DFT results

Ti-Mo-Os compound TiMoOs2 (Fm-3m) by r²SCAN => ρ_calc 14.69 g/cc, E_compound − E_competing phases 255 meV/atom, cohesive energy of the solid 6.80 eV per atom, N(EF) 1.07 per eV per atom
Tl3CdSbO5 (P-1) by r2SCAN+rVV10 => ρ_calc 8.66 g/cc, cohesive energy of the solid 3.71 eV per atom
Pr-Mg-Pb compound PrMgPb7 (F-43m) by r2SCAN+rVV10 => ρ_calc 9.83 g/cc, E_compound − E_competing phases 197 meV/atom, N(EF) 0.54 per eV per atom
potassium sodium vanadium oxide K2NaVO4 (P21/m) by r²SCAN => ρ_calc 2.78 g/cc, E_compound − E_competing phases -12 meV/atom, cohesive energy of the solid 4.73 eV per atom